LiPd3In4 (R-3m)
functional: r2SCAN
coherence length without defects in r2SCAN: 1030 nm
London penetration depth without defects in r2SCAN: 35 nm
product of λ and the phonons' mean square energy in r2SCAN: 73 meV²
logarithmic mean energy of the phonons that couple: 8.0 meV